Crystal	Symmetry	Method	Curie-Weiss temperature θCW [K]
K2RuCl2F4	C2/m	DFT-r2SCAN	-0.78
CuN4S4Cl2	Pnma	r²SCAN+rVV10	3.1